DFT results

free pair of neutral hydrogen and ruthenium atoms, lowest state found, E(AB) − E(A) − E(B) / scalar-relativistic LDA (remark: not checked against measurements) / interatomic potential energy U(r) at r = 0.25 Å 580.1 eV / interatomic potential energy U(r) at r = 0.3 Å 399.9 eV / interatomic potential energy U(r) at r = 0.35 Å 283.6 eV / interatomic potential energy U(r) at r = 0.4 Å 203.6 eV / interatomic potential energy U(r) at r = 0.45 Å 147.2 eV / interatomic potential energy U(r) at r = 0.5 Å 107.2 eV